First-principles data

At the rev-vdW-DF2//r2SCAN+rVV10 level, the reaction Mo(MeCp)(CO)2(NO) → O* + C8H7MoNO2* (Mo(MeCp)(CO)2(NO) = dicarbonyl(methylcyclopentadienyl)(nitrosyl)molybdenum) at a full inhibitor layer of aniline (bound by aniline → C6H6N* + ½ H2; 2.6 per nm²), less one molecule per cell, on bare Mo(110) surface (1.54 nm² surface unit cell) (remark: not checked against measurements) shows a transition-state energy referenced to the reactants at infinite separation of -5.62 eV, a barrier height measured from the adsorbed state of 0.03 eV, an increase in TS energy caused by the inhibitor, relative to the uninhibited surface, each at its best site of 0.52 eV and a reaction energy from the separated reactants to the adsorbed products of -9.03 eV.
At the rev-vdW-DF2//r2SCAN+rVV10 level, the reaction Ru(EtCp)2 → C14H17Ru* + H* (by C-H scission; Ru(EtCp)2 = bis(ethylcyclopentadienyl)ruthenium) at a full inhibitor layer of butanethiol (bound by BuSH + OH* → C4H9S* + H2O; 4.1 per nm²) on Mo native oxide, modeled as a-MoO3 with 4.1 OH/nm² (1.46 nm² surface unit cell) (remark: not checked against measurements; a higher saddle may lie on the way; a surface atom is drawn up, over an unknown barrier; from a constrained structure, not a true saddle; its electronic state is in doubt; one patch of a glass that a learned potential made) shows a transition-state energy referenced to the reactants at infinite separation of 1.68 eV, a barrier height measured from the adsorbed state of 2.51 eV and an increase in TS energy caused by the inhibitor, relative to the uninhibited surface, each at its best site of 1.42 eV.
At the ωB97M-V//r2SCAN+rVV10 level, the reaction O-H* + Mo(MeCp)(CO)2(NO) → O-Mo(CO)2(NO)* + MeCpH (Mo(MeCp)(CO)2(NO) = dicarbonyl(methylcyclopentadienyl)(nitrosyl)molybdenum) at a full inhibitor layer of (dimethylamino)trimethylsilane (bound by SiMe3(NMe2) + H* → SiC3H9* + C2H7N; 2.8 per nm²) on amorphous SiO2 with 4.1 OH/nm² (1.45 nm² surface unit cell) (remark: not checked against measurements; a higher saddle may lie on the way; a structure isn't fully relaxed; from a constrained structure, not a true saddle; one patch of a glass that a learned potential made; the slab has a lower form) shows a transition-state energy referenced to the reactants at infinite separation of 3.17 eV, a barrier height measured from the adsorbed state of 3.84 eV and an increase in TS energy caused by the inhibitor, relative to the uninhibited surface, each at its best site of 2.43 eV.
At the rev-vdW-DF2//r2SCAN+rVV10 level, the reaction O-[C3H9Si]* + Hf(NMe2)4 → O-Hf(NMe2)3* + [C3H9Si]NMe2 (Hf(NMe2)4 = tetrakis(dimethylamido)hafnium) at a full inhibitor layer of (dimethylamino)trimethylsilane (bound by SiMe3(NMe2) → SiC3H9* + C2H6N*; 0.8 per nm²) on bare a-HfO2 (1.19 nm² surface unit cell) (remark: not checked against measurements; one patch of a glass that a learned potential made) shows a transition-state energy referenced to the reactants at infinite separation of -0.27 eV, a barrier height measured from the adsorbed state of 1.18 eV, a reaction energy from the separated reactants to the adsorbed products of -1.67 eV and an E(separated products) − E(separated reactants) of -0.91 eV.